First-principles data

[RPBE//rev-vdW-DF2] the reaction SiClOC(CH3)(CHC(CH3)(O))* → SiOC(CH3)(CHC(CH3)(O))* + Cl* on Sc/Si-terminated ScSi(010) (axes c < a < b) (remark: not checked against measurements): reaction energy (each species adsorbed separately) = -0.99 eV
[r2SCAN+rVV10//rev-vdW-DF2] the reaction [CH3][N]1[SiH]2[N]([CH3])[C]12[CH3]* → cyclo[C(CH3)N(CH3)SiHN(CH3)]* on Ni(111) (remark: not checked against measurements): reaction energy (each species adsorbed separately) = 0.62 eV
[r2SCAN+rVV10] bare Ge(100), with buckled dimers (p(2×2)), reaction Si2Cl6 → SiCl3* + SiCl3* (dissociative adsorption; SiCl3 = trichlorosilyl), 1.28 nm² cell (remark: not checked against measurements): reaction energy (from the separated reactants to the product) = -2.43 eV
[rev-vdW-DF2] reaction Rh(acac)(cod)* + H* → Rh(cod)* + Hacac* on Rh(100), Hacac: acetylacetone (enol), acac: acetylacetonate, cod: 1,5-cyclooctadiene (remark: this method puts whole depositions too far uphill): reaction energy (each species adsorbed separately) = -0.32 eV
[r2SCAN+rVV10//rev-vdW-DF2] decomposition of SiH3Cl* to SiH2Cl* + H* on Ru/Si-terminated RuSi(110) in the CsCl structure type, preloaded with 7.2 Cl/nm², slab area 0.97 × 10⁻¹⁴ cm² per cell (remark: not checked against measurements; the layer rearranges into a higher form than its reference, and a lower one may exist): reaction energy (each species adsorbed separately) = -0.10 eV
[rev-vdW-DF2] reaction O2* → 2 O* on Ru(10-15) precovered with 0.6 cymene per nm², 1.69 nm² cell, cymene: p-cymene (remark: not checked against measurements; an adsorbed state may be short-lived; it may split as it lands; the search may have missed a lower arrangement of the layer): reaction energy (each species adsorbed separately) = -3.47 eV
[RPBE//rev-vdW-DF2] Pt(cyclo-CCHCHCHCH)* → Pt* + cyclo-CCHCHCHCH* on Pt(111) (remark: this method puts whole depositions too far uphill; an adsorbate's ring lies on the surface, and has nearly left its metal): reaction energy (each species adsorbed separately) = 0.65 eV
[RPBE//rev-vdW-DF2] the reaction Al(C2H5)2Cl* → Al(C2H5)2* + Cl* on Al-terminated NiAl(100) (remark: this method puts whole depositions too far uphill): reaction energy (each species adsorbed separately) = -0.33 eV
[optB88-vdW//rev-vdW-DF2] surface step AlH(CH3)2Cl* + Cu* → Al(CH3)2Cl* + CuH* on the Al/Cu-terminated (001) surface of η2-CuAl, indexed with axes b < c < a (remark: this method puts whole depositions too far uphill): reaction energy (each species adsorbed separately) = -0.36 eV
[r2SCAN+rVV10] bare GaP(110) surface, etch step *PH + HBr(g) → Br (on 1 Ga) + *PH-H (HBr splitting its H-Br bond; once the site has reacted with 1 HBr), periodic surface cell, 1.25 nm² in area (remark: not checked against measurements): reaction energy (from the separated reactants to the product) = -0.70 eV
[optB88-vdW//rev-vdW-DF2] the reaction MoI4* + SiH3* → MoI3* + SiH3I* on Mo/Si-terminated tetragonal MoSi2(110) (remark: this method puts whole depositions too far uphill): reaction energy (each species adsorbed separately) = 0.31 eV
[rev-vdW-DF2//r2SCAN+rVV10] β phase of the clean GaAs(001)-c(4×4) surface, reaction NH3(g) → NH2* + H* (dissociative adsorption) at the two atoms of one dimer (bare As and bare As), dimer at the centre of its block, simulation cell of 1.28 nm² (remark: not checked against measurements; other bonds change too): reaction energy (from the separated reactants to the product) = 1.53 eV